Crystal & Symmetry & Theory & DOS at E$_F$ [per eV per atom] \\
\hline
MgHfSb & P4/nmm, tetragonal & DFT-r2SCAN & 0.23 \\